## ordered Hf0.25Zr0.75O2 in #6, biaxial ε∥ = +1.2%, (001) plane
HSE06@PBE results
theoretical smallest direct gap: 6.320 eV

## Tl2CdSe2O6 in R-3m, on the lattice of K2CdSe2O6
PBE0@PBE results
theoretical smallest direct gap: 4.811 eV